Simulation summary

Within r2SCAN+rVV10, an isolated slab with 8 metal-atom layers built from bulk ferroelectric Pca21 HfO2 in the (011) orientation (polar axis c, with 1 × (O²⁻ added on the positive face and O²⁻ taken off on the negative face) per 37 Å² cell) (remark: not checked against measurements; includes the effect of the field from its faces' net charge; it may have no barrier to the lower form; only metastable) is found to have a surface excess energy per unit area relative to the parent crystal, averaged over both sides of 2.157 J m⁻², a relative energy ΔE referenced to monoclinic P21/c bulk of 669.8 meV per cation and a ΔE above the lowest-energy configuration found for the same film of 55 meV per cation.